Computed values

rutile O2Sn, substitutional cadmium on the tin site (Cd_Sn), ground-state configuration in each charge state by HSE06 hybrid DFT (remark: not checked against measurements) → relaxation volume ΔV_rel of the -2 charge state, Fermi energy at the valence band edge 11.2 Å³, relaxation volume ΔV_rel of the -2 charge state, Fermi energy at the conduction band edge -6.5 Å³, dE_f/dε_∥ ((001) biaxial strain, tension positive, charge state -2, E_F = E_VBM) -168 meV/%, dE^f/dε under [100] uniaxial tension, charge state -2, E_F = E_V -35 meV/%